DFT results

When the reaction AlH(CH3)2* → AlH(CH3)* + CH3* on Al-terminated RuAl(100) precovered with 3.1 (Cp) per nm² (1.61 nm² cell) is calculated with harmonic transition-state theory on r2SCAN+rVV10//rev-vdW-DF2 (remark: the same calculation in rev-vdW-DF2 missed its lab check on clean surfaces' barriers; any barrier to entering the layer is left out; no saddle, and the path may rise further), the log10 of the reaction probability per collision from the gas (300 °C, if the layer doesn't block it) is -2.3.
When a Ga atom (with a share of the trapped electrons; neighbours O at 1.90, 1.90 and 1.91 Å; nearest metal In at 2.65 Å; 1.7 Å from the defect) at an O vacancy holding one H (charge -1; as H on metal; the missing O was bonded to 1 In and 2 Ga; nearest metals Ga at 1.7 Å, In at 1.8 Å, Ga at 2.2 Å, Ga at 3.2 Å and Ga at 3.3 Å) in amorphous In-Ga-O with In:Ga = 1:5 is calculated with HSE06 on r2SCAN geometries (remark: such values missed their lab check; a learned potential made the glass; metals trap two of the electrons, and in HSE06 such forms are almost never as stable as charge +1; the sign means little, as η is near 1), the quadrupole coupling C_Q of ⁷¹Ga is -16.7 MHz and the field-gradient asymmetry η is 0.91.
When a Ga dopant on a Zr site next to a La dopant on a Zr site in monoclinic O2Zr (charge -1, spin 1/2, about C1 symmetry, nucleus: O with 3 Zr at 2.06 to 2.14 Å, 2.71 Å from the atom with the most spin) is calculated with HSE06 hybrid DFT (remark: this charge is never the stable one), the net p spin on the atom (in its PAW sphere) is 0.016 electrons.
We ran rev-vdW-DF2//r2SCAN+rVV10 on the reaction O-H* + O-Hf(NEtMe)3* → (O)2Hf(NEtMe)2* + HNEtMe (later ligand exchange; following O-H* + Hf(NEtMe)4 → O-Hf(NEtMe)3* + HNEtMe; the grafted Hf is bonded to one O and one OH of the surface) on amorphous Ta2O5 with 4.7 OH/nm² (1.27 nm² cell) (remark: not checked against measurements; may be largely strain; one patch of a glass that a learned potential made) and found that its reaction energy (to the separated products) is -0.28 eV, its reaction energy (to the adsorbed products, before desorption) is -1.11 eV and its desorption energy of the gaseous product is 0.83 eV.
When monolayer ZrS2 on a polar monolayer of α-In2Se3-type In2Te3 (2×2 on √3×√3 cells, rotated by 30°, the polar layer strained to fit, as the polar layer's dipole switches from away from ZrS2 to toward it) is calculated with r2SCAN+rVV10 (remark: not checked against measurements; rough, as the gap is nearly or fully closed), the change in energy is -0.10 meV/Å², the change in the electrostatic potential step (vacuum above minus below) is 1.519 V, the change in the valence band offset (ZrS2's edge minus the polar layer's) is -0.508 eV, the change in the conduction band offset (ZrS2's edge minus the polar layer's) is -0.528 eV and the change in the mean electrostatic potential at ZrS2's atoms relative to the polar layer's is 0.519 V.
We ran r2SCAN meta-GGA on a Zn atom (bonded to 4 O; 3.71 Å from the defect) at interstitial H (charge -1; as H on metal; nearest metals In at 1.8 Å, In at 2.0 Å, Zn at 2.9 Å, Zn at 3.1 Å and In at 3.4 Å) in amorphous In-Zn oxide (In:Zn = 2:1) (remark: such values missed their lab check; a learned potential made the glass; usually not the lowest form at this charge) and found that its quadrupole coupling C_Q of ⁶⁷Zn is 9.7 MHz and its field-gradient asymmetry η is 0.70.
When the gas-phase abstraction Ir(cod)Cp + H → Ir(cyclo[CH2CH2CHCHCH2CHCHCH])Cp + H2 (cod: 1,5-cyclooctadiene) is calculated with transition-state theory with Eckart tunneling on r2SCAN-D4//ωB97X-D3(BJ) (remark: not checked against measurements), the log10 of the rate constant in cm³ molecule⁻¹ s⁻¹ (100 °C, high-pressure limit) is -9.2, the log10 of the rate constant in cm³ molecule⁻¹ s⁻¹ (200 °C, high-pressure limit) is -9.4, the log10 of the rate constant in cm³ molecule⁻¹ s⁻¹ (300 °C, high-pressure limit) is -9.6 and the log10 of the rate constant in cm³ molecule⁻¹ s⁻¹ (400 °C, high-pressure limit) is -9.6.
We ran RPBE//rev-vdW-DF2 on Cl loss from adsorbed Al(CH3)2Cl to give Al(CH3)2* and Cl* on Al/Ni-terminated NiAl(110) with 12.8 atoms/nm² of predeposited Al (0.94 nm² cell) (remark: this method puts whole depositions too far uphill; an adsorbed state may be short-lived; the surface itself rearranges) and found that its reaction energy (each species adsorbed separately) is 0.09 eV.